Computed values

the product complex of the gas-phase abstraction Pt(MeCp)(CH3)3 + F → Pt(MeCp)(CH2)(CH3)2 + HF (doublet spin state) was studied in ωB97X-D3(BJ), where its r(C–H) of the scissile bond equals 1.89 Å, its C-H MBO (bond broken on reaction) equals 0.19, its r(F–H) for the bond made in the reaction equals 0.96 Å and its Mayer bond index of the F-H bond that the reaction creates equals 0.86. Within BEEF-vdW on rev-vdW-DF2 geometries, an ordered monolayer of the phosphonic acid C12H11O3P (R-PO(OH)2 → RPO3H* + H*, R = biphenyl-4-yl, H* on a surface anion) on bare SnO₂(110) in the rutile structure (4.66 molecules/nm², 2 per cell) (remark: this kind of calculation missed its lab check; sensitive to the slab's thickness; such changes were mostly too negative; not every molecule is bonded to the surface; protons moved, so the layer isn't quite the equation's product) is found to have a work function change upon coating (vacuum level shift, no band bending) of -2.51 eV. The etch step H(g) → H (on the site's neighbour Si), with the surface's Si-Si parted (the first reaction of H• near the Si-Si back bond of (*Si)2(*SiH)SiH; biaxially strained by -2%) on dimerized Si(100)-(2×1) with one terminal Si-H bond per dimer atom (simulation cell of 1.14 nm²) was studied in HSE06-D3(BJ)//r2SCAN+rVV10 (remark: not checked against measurements), where its reaction energy from separated reactants to product equals -0.93 eV. Within r2SCAN+rVV10, the band of the antisymmetric C-H stretch of CH3 bonded to Al (4 modes per cell) at the reacting site after the step O-SiMe3* + AlMe3 → O-AlMe2* + SiMe4 (earlier: SiMe3(NMe2) binds at O-H and loses NMe2 as HNMe2) on α-cristobalite SiO2(101) with 4.9 single silanols per nm² (1.6 nm² cell) (remark: the product may have lower forms) is found to have a ⟨d⟩ of the stretching bonds of 1.097 Å and a bond-parallel Cartesian force constant k∥ between the two bonded atoms of 29.4 eV/Å². Sn on Nb's site next to a vacancy of Nb in Nb in Im-3m (in the lowest form on its migration path) was studied in r2SCAN (remark: a rival form or path lies close; the same calculation in PBEsol missed its lab check), where its trace of the relaxation volume tensor equals -5.0 Å³. a substrate-free Hf₀.₅Zr₀.₅O₂ film with a thickness of 6 cation layers, cut parallel to the (100) plane of the polar Pca21 crystal (polar axis c, Hf and Zr in alternate planes, 1×2 cell, bare, doped with 1 Y for Hf and 1 interstitial H per 51 Å² cell, dopants in the outermost cation layer at the face with the lower vacuum level before doping) was studied in one-shot HSE06 on r2SCAN+rVV10 orbitals and geometries (remark: not checked against measurements; the doped film is only metastable; the k-mesh can miss a band edge), where its ionization energy of the face with the higher pre-doping vacuum level equals 8.36 eV, its ionisation potential at the surface with the lower vacuum level before doping equals 6.92 eV, its EA of the face with the higher vacuum level before doping equals 3.11 eV, its electron affinity of the surface that had the lower vacuum level before doping equals 1.67 eV and its calculated VBM–CBM gap (counting any surface states) equals 5.25 eV. interstitial carbon near the interface of SiO₂ on Si₃N₄ (1.3 Å into the amorphous SiO2 from interface 2, bonded to 1 N + 1 O + 1 Si at charge +2, bonded to 1 O + 2 Si at charge -2) was studied in HSE06 (remark: one site in one model; this method missed its lab check), where its vertical defect level above the valence band edge of amorphous Si₃N₄, charge state -2 to -1 equals 2.64 eV, its E_relax after vertical transition (-2 → -1) equals 1.14 eV and its configuration-coordinate difference ΔQ between the -1 and -2 charge states equals 1.4 amu^½ Å. A self-supporting film (orientation (110), thickness 0.21 nm) of cubic Al₂Pt in Fm-3m, #225 (1 monolayer, 300 K, transport along [001]) was studied in PBEsol + non-self-consistent spin-orbit coupling on rescaled r2SCAN geometries (remark: not checked against measurements), where its width-normalised ballistic conductance for a chemical potential shift of -0.2 eV equals 2.03 G₀/nm, its width-normalised ballistic conductance for a chemical potential shift of -0.1 eV equals 2.34 G₀/nm, its width-normalised ballistic conductance for a chemical potential shift of +0.1 eV equals 2.86 G₀/nm and its width-normalised ballistic conductance for a chemical potential shift of +0.2 eV equals 3.01 G₀/nm.